Simulation summary

Task: estimate the PET-OMat-S (machine-learned potential) result for a free-standing 2D crystal of ZrSnSe4 (ε_biax = +1.2% in plane).
Answer: strain energy 2.494 meV atom⁻¹ and average in-plane stress σ_2D (+ tensile, − compressive) 0.754 N/m

Q: What does MACE-MPA-0 (machine-learned potential) give for TaNb2N3 (Amm2) (+2% uniaxial strain along [100])?
A: The strain energy is 5.922 meV atom⁻¹ and the uniaxial stress σ (positive in tension) is 8.924 GPa.

Task: estimate the DFT-PBE result for ordered Ge1.5Si1.5N4 (#146) ((0001) in-plane biaxial strain of -0.5%).
Answer: strain energy 0.860 meV atom⁻¹ and average in-plane normal stress (+ tensile, − compressive) -2.500 GPa

Q: What does DFT-PBEsol give for IrCoSi2 (#4) (uniaxial [100] strain of -1%)?
A: The strain energy is 0.826 meV atom⁻¹ and the uniaxial stress σ (positive in tension) is -2.229 GPa.

Q: What does TPSS give for NbAs (I41md) (+3.6% uniaxial strain along [001], other dimensions held)?
A: The strain energy is 14.39 meV atom⁻¹ and the uniaxial stress σ (positive in tension) is 7.179 GPa.

Q: What does PET-OMat-S (machine-learned potential) give for a free-standing 2D crystal of tantalum diselenide (TaSe2) (ε_biax = -1% in plane)?
A: The strain energy is 3.003 meV atom⁻¹ and the average in-plane stress σ_2D (+ tensile, − compressive) is -1.327 N/m.

Q: What does DFT-PBEsol give for a free-standing 2D crystal of TiSTe (ε_biax = +1% in plane)?
A: The strain energy is 1.601 meV atom⁻¹ and the average in-plane stress σ_2D (+ tensile, − compressive) is 0.688 N/m.

Q: What does PET-OMat-S (machine-learned potential) give for ordered MnS0.5Te0.5 (#6) (+1.5% axial strain along [100] at fixed cross-section) (remark: doubtful: it relaxed to a cell whose proportions differ from the given one's by over 8%)?
A: The strain energy is 0.668 meV atom⁻¹ and the uniaxial stress σ (positive in tension) is 0.578 GPa.

Q: What does DFT-PBE give for AuCu9Ga2 (#156) ((0001) in-plane biaxial strain of +1.6%)?
A: The strain energy is 3.366 meV atom⁻¹ and the average in-plane normal stress (+ tensile, − compressive) is 2.533 GPa.

Q: What does MACE-MPA-0+D3(BJ) (machine-learned potential) give for Mg2SnSiO6 (R3) (+2.4% uniaxial strain along [0001])?
A: The strain energy is 4.425 meV atom⁻¹ and the uniaxial stress σ (positive in tension) is 5.660 GPa.

Task: estimate the PET-MAD-S 1.6 (machine-learned potential) result for Ag2Tl2AsCl (#31) (+2% axial strain along [001] at fixed cross-section).
Answer: strain energy 1.476 meV atom⁻¹ and uniaxial stress σ (positive in tension) 0.835 GPa

Q: What does WC give for MnCo (P4/mmm) (-1% biaxial strain in the (110) plane) (remark: doubtful: it includes the strain energy of another functional's geometry)?
A: The strain energy is 4.152 meV atom⁻¹.

Task: estimate the PET-OMAD-S+D3(BJ) (machine-learned potential) result for W4SSe7 (Pm) (+0.5% biaxial strain in the (001) plane).
Answer: strain energy 0.739 meV atom⁻¹ and average in-plane normal stress (+ tensile, − compressive) 1.280 GPa

Q: What does MACE-MPA-0 (machine-learned potential) give for cinnabar-type cadmium telluride (#152) ((0001) in-plane biaxial strain of +0.75%)?
A: The strain energy is 0.574 meV atom⁻¹ and the average in-plane normal stress (+ tensile, − compressive) is 0.377 GPa.

Task: estimate the DFT-PBEsol result for CoGa3 (#136) (uniaxial [001] strain of -1.5%).
Answer: strain energy 1.493 meV atom⁻¹ and uniaxial stress σ (positive in tension) -1.816 GPa

Task: estimate the PET-MAD-S 1.6 (machine-learned potential) result for GaAlO3 (#4) (uniaxial [100] strain of +0.75%).
Answer: strain energy 0.234 meV atom⁻¹ and uniaxial stress σ (positive in tension) 0.733 GPa

Task: estimate the MEAM (force field) result for Fe7Co (#65) (+3.6% [010]/[001] shear strain).
Answer: strain energy 1.734 meV atom⁻¹ and σ_shear 1.309 GPa

Task: estimate the r²SCAN+D3(BJ) result for TiSnS4 (#8) ((100) in-plane biaxial strain of -3%).
Answer: strain energy 21.64 meV atom⁻¹ and average in-plane normal stress (+ tensile, − compressive) -5.505 GPa

Task: estimate the SevenNet-0 (machine-learned potential) result for orthorhombic magnesium silicon nitride (uniaxial [100] strain of +2%).
Answer: strain energy 3.002 meV atom⁻¹ and uniaxial stress σ (positive in tension) 4.473 GPa

Q: What does MACE-MPA-0 (machine-learned potential) give for wurtzite indium nitride ((11-20) in-plane biaxial strain of -1.2%)?
A: The strain energy is 2.745 meV atom⁻¹ and the average in-plane normal stress (+ tensile, − compressive) is -2.260 GPa.

Task: estimate the DFT-PBEsol result for zincospiroffite (Zn2Te3O8) ((001) in-plane biaxial strain of +2%).
Answer: strain energy 3.332 meV atom⁻¹ and average in-plane normal stress (+ tensile, − compressive) 1.964 GPa

Q: What does DFT-PBEsol give for ordered Ge0.5Si0.5C (#160) ((11-20) in-plane biaxial strain of +1%)?
A: The strain energy is 3.391 meV atom⁻¹ and the average in-plane normal stress (+ tensile, − compressive) is 4.929 GPa.

Q: What does DFT-PBE give for TaNbAsP (Pmm2) (+1.5% biaxial strain in the (001) plane)?
A: The strain energy is 7.880 meV atom⁻¹ and the average in-plane normal stress (+ tensile, − compressive) is 5.120 GPa.

Task: estimate the DFT (LDA) result for tetragonal barium titanate (uniaxial [100] strain of +2%).
Answer: strain energy 3.799 meV atom⁻¹ and uniaxial stress σ (positive in tension) 4.936 GPa